Computed values

With r²SCAN+rVV10, we obtain for a Cl atom (in Cl4Ta; bonded to Ta) of reacted TaCl5 (split into Cl4Ta (on Si and Ti) and Cl (on Ti)) on clean C54 TiSi2(001) surface (areal coverage of 0.64 per square nanometer) (remark: the thin slab distorts; the surface is metastable, as it has a lower form; other products may be lower) a bond length Cl-Ta of 2.49 Å and a height above the adsorbate-free surface's top heavy atom of 2.5 Å.
Calculations on a Cl atom (bonded to Ta of the surface) of reacted SiH2Cl2 (split into ClH2Si (on Ta) and Cl (on Ta)) on distorted cubic TaN(100) without adsorbates (areal coverage of 0.65 per square nanometer) with r²SCAN+rVV10 (remark: the thin slab distorts; the surface is metastable, as it has a lower form; other products may be lower) yield a bond length Cl-Ta (to the surface) of 2.40 Å and a height above the adsorbate-free surface's top heavy atom of 1.8 Å.
Calculations on a Cl atom (in Cl4Ta; bonded to Ta; one of 3 alike) of reacted TaCl5 (split into Cl4Ta (on Si) and Cl (on Si)) on bare Si(100), with buckled dimers (p(2×2)) (coverage 0.85 per nm²) with r²SCAN+rVV10 (remark: other products may be lower) yield a bond length Cl-Ta of 2.30 Å and a height above the adsorbate-free surface's top heavy atom of 1.3 Å.